Within r2SCAN+SOC, a neutral Nb vacancy in C1 Nb2 Sb1 in R-3m, rhombohedral (supercell of 28 atoms) is found to have an electronic density of states near the Fermi level (within about 0.4 eV) of 0.522 states/eV per atom.
intermetallic MgNiIn$_5$ in P4/mmm, tetragonal was studied in LDA, where its electronic density of states near the Fermi level (within about 0.4 eV) equals 0.440 states/eV per atom.
Within HSE06, Bi at the W position in WCrO$_4$ (tungsten chromium oxide) in Cmmm, orthorhombic (on 1 of 4 sublattice sites) (remark: not the ground state) is found to have an electronic density of states near the Fermi level (within about 0.4 eV) of 0.002 states/eV per atom, a total spin moment m$_s$ of the cell of 13 μ_B and a highest spin moment of any atom of 2.599 μ_B.
Within r2SCAN, a neutral C interstitial in TaPd6Zn in P4/mmm (32-atom cell) is found to have an electronic density of states near the Fermi level (within about 0.4 eV) of 0.315 states/eV per atom.
Within HSE06, P at the S position in TiNb$_3$S$_6$ (titanium niobium sulfide) in P6$_3$22, hexagonal (on 1 of 24 sublattice sites) is found to have an electronic density of states near the Fermi level (within about 0.4 eV) of 0.117 states/eV per atom, a near-E$_F$ spin polarization of 17.25 %, a total spin moment m$_s$ of the cell of 3.002 μ_B and a highest spin moment of any atom of 0.864 μ_B.
Within PBEsol, a neutral Sn vacancy (site 4 of 5) in intermetallic Au$_4$AgCu$_2$Sn$_5$ in P3m1, trigonal (supercell of 36 atoms) (remark: doubtful) is found to have an electronic density of states near the Fermi level (within about 0.4 eV) of 0.377 states/eV per atom.
AgCu3Zn4 in P4/mmm was studied in PBEsol, where its electronic density of states near the Fermi level (within about 0.4 eV) equals 0.253 states/eV per atom.
C1 N4 Ti8 in R-3m, rhombohedral was studied in PBEsol, where its electronic density of states near the Fermi level (within about 0.4 eV) equals 0.532 states/eV per atom.
W at the Hf position (11-fold site) in intermetallic Hf$_3$NbAl$_2$ in P-3m1, trigonal (on 1 of 18 sublattice sites) was studied in r2SCAN, where its electronic density of states near the Fermi level (within about 0.4 eV) equals 0.688 states/eV per atom.
Within vdW-DF3-opt1, AuZn in P213 is found to have an electronic density of states near the Fermi level (within about 0.4 eV) of 0.242 states/eV per atom.
Within r2SCAN, Be substituting for Ni in L12 MnNi3 in Pm-3m (1 in 24) is found to have an electronic density of states near the Fermi level (within about 0.4 eV) of 0.614 states/eV per atom, a near-E$_F$ spin polarization of -28.31 %, a total spin moment m$_s$ of the cell of 43.2 μ_B and a highest spin moment of any atom of 3.634 μ_B.
Mg at the In position (5-fold site) in intermetallic CaAg$_2$In$_2$ in Fmmm, orthorhombic (on 1 of 12 sublattice sites) was studied in PBEsol, where its electronic density of states near the Fermi level (within about 0.4 eV) equals 0.452 states/eV per atom.